Q: What does HSE give for H at an interstitial site in Sr2YAg5S6 (C2/m, monoclinic)?
A: The transition level (+/-) above Ev is 1.55 eV and the transition level (+/-) below Ec is 0.74 eV.

Task: estimate the r²SCAN result for SrCaCuSi3(111) (Fmmm, orthorhombic) (top layer CuSi, then SrCa).
Answer: Cu surface-atom displacement along the outward normal, referenced to the slab center -0.37 Å and Si surface-atom displacement along the outward normal, referenced to the slab center 0.03 Å